{"compound": "MgIrZn", "space_group": "I4mm", "system": "(110) surface, 8.9 Å film", "method": "PBEsol", "DOS within ~0.2 eV of EF [states/eV per atom]": 0.603}